DFT results

a bilayer of GaSe-type In2SSe (Se-In-In-S from the bottom) on GaSe-type In2SSe (S-In-In-Se from the bottom) in AbbA BccB stacking, sites lettered from the bottom, anions in capitals by HSE06-D3(BJ) on r2SCAN+rVV10 geometries (remark: not checked against measurements) -> out-of-plane potential difference (top minus bottom, in vacuum) -5.7 mV
an antiparallel bilayer of CdCl2 on SnSe2 midway between AbC AcB and AbC BaC stacking, sites lettered from the bottom, anions in capitals, strained to a common lattice by rev-vdW-DF2 (remark: not checked against measurements) -> out-of-plane potential difference (top minus bottom, in vacuum) 65.6 mV
parallel bilayer of H-WTe2 on ZrS2 in AbC BcB stacking, stacking notation starts at the bottom, capitals mark anions, common in-plane lattice imposed on the layers by HSE06-D3(BJ) on r2SCAN+rVV10 geometries (remark: not checked against measurements; rough, as the gap is nearly or fully closed) -> out-of-plane potential difference (top minus bottom, in vacuum) 161.7 mV
bilayer of GaSe-type Ga2SSe (S-Ga-Ga-Se from the bottom) on HfS2 midway between AbC AccA and AbC BaaB stacking, stacking notation starts at the bottom, capitals mark anions, common in-plane lattice imposed on the layers by HSE06-D3(BJ) on r2SCAN+rVV10 geometries (remark: not checked against measurements) -> out-of-plane potential difference (top minus bottom, in vacuum) 208.4 mV
bilayer of HfSSe (Se-Hf-S from the bottom) on HfSe2 in AbC AcB stacking, stacking notation starts at the bottom, capitals mark anions, common in-plane lattice imposed on the layers by optB86b-vdW (remark: not checked against measurements) -> out-of-plane potential difference (top minus bottom, in vacuum) 109.1 mV, wavenumber of the rigid-layer shear mode 12.6 cm⁻¹, rigid-layer compressional mode frequency 28.0 cm⁻¹
a bilayer of ZrSSe (S-Zr-Se from the bottom) on ZrSe2 midway between AbC AbC and AbC BcA stacking, sites lettered from the bottom, anions in capitals, strained to a common lattice by HSE06-D3(BJ) on r2SCAN+rVV10 geometries (remark: not checked against measurements) -> out-of-plane potential difference (top minus bottom, in vacuum) -75.1 mV
parallel bilayer of CdI2-type ZnBr2 on SnS2 in AbC BcA stacking, stacking notation starts at the bottom, capitals mark anions, common in-plane lattice imposed on the layers by rev-vdW-DF2 (remark: not checked against measurements) -> out-of-plane potential difference (top minus bottom, in vacuum) 102.6 mV, wavenumber of the rigid-layer shear mode 14.5 cm⁻¹, rigid-layer compressional mode frequency 30.3 cm⁻¹
a bilayer of PtSSe (Se-Pt-S from the bottom) on SnS2 in AbC CbA stacking, sites lettered from the bottom, anions in capitals, strained to a common lattice by optB86b-vdW (remark: not checked against measurements) -> out-of-plane potential difference (top minus bottom, in vacuum) -741.2 mV
bilayer of α-In2Se3-type Al2Te3 (fourfold side down) in AbBcA CbBaC stacking, sites labeled bottom to top, uppercase for anions and lowercase for cations by optB86b-vdW (remark: not checked against measurements; rough, as the gap is nearly or fully closed) -> out-of-plane potential difference (top minus bottom, in vacuum) -2098.4 mV, wavenumber of the rigid-layer shear mode 12.1 cm⁻¹, rigid-layer compressional mode frequency 21.0 cm⁻¹
bilayer of GaSe-type Ga2SSe (Se-Ga-Ga-S from the bottom) on GaS in AbbA AbbA stacking, stacking notation starts at the bottom, capitals mark anions, common in-plane lattice imposed on the layers by rev-vdW-DF2 (remark: not checked against measurements) -> out-of-plane potential difference (top minus bottom, in vacuum) -268.9 mV
bilayer of WSiGeN4 (N-Ge-N-W-N-Si-N from the bottom) on WSi2N4 in AbBcBbA BcCaCcB stacking, stacking notation starts at the bottom, capitals mark anions, common in-plane lattice imposed on the layers by HSE06-D3(BJ) on r2SCAN+rVV10 geometries (remark: not checked against measurements) -> out-of-plane potential difference (top minus bottom, in vacuum) 695.1 mV
a bilayer of PtSSe (Se-Pt-S from the bottom) on PtSe2 in AbC BcA stacking, sites lettered from the bottom, anions in capitals, strained to a common lattice by rev-vdW-DF2 (remark: not checked against measurements) -> out-of-plane potential difference (top minus bottom, in vacuum) -697.1 mV, wavenumber of the rigid-layer shear mode 12.3 cm⁻¹, rigid-layer compressional mode frequency 26.8 cm⁻¹